Computed values

We ran dielectric-dependent PBE0 on amorphous Nb0.9Zr0.1O2.45 on GaN (remark: a learned potential made the glass) and found that its calculated insulator band gap is 5.381 eV.

When 4H-SiC with an a-Zn0.7Y0.3O0.7N0.3 overlayer is calculated with dielectric-dependent PBE0 (remark: a learned potential made the glass), the calculated insulator band gap is 2.683 eV.

When amorphous Ca0.6Sr0.4O1 on GaN is calculated with dielectric-dependent PBE0 (remark: a learned potential made the glass), the calculated insulator band gap is 4.547 eV.

We ran dielectric-dependent PBE0 on gallium nitride with an a-Ge0.7Si0.3O2 overlayer (remark: a learned potential made the glass) and found that its calculated insulator band gap is 7.447 eV.

We ran dielectric-dependent PBE0 on 4H-SiC with an a-Si0.9Ta0.1O1.76N0.2 overlayer (remark: a learned potential made the glass) and found that its calculated insulator band gap is 8.015 eV.

When amorphous Zr0.9La0.1O1.95 on 4H-SiC is calculated with dielectric-dependent PBE0 (remark: a learned potential made the glass), the calculated insulator band gap is 5.563 eV.

We ran dielectric-dependent PBE0 on 4H-SiC with an a-ScYO3 overlayer (remark: a learned potential made the glass) and found that its calculated insulator band gap is 5.881 eV.

When amorphous La0.7Si0.3O1.65 on GaN is calculated with dielectric-dependent PBE0 (remark: a learned potential made the glass), the calculated insulator band gap is 6.034 eV.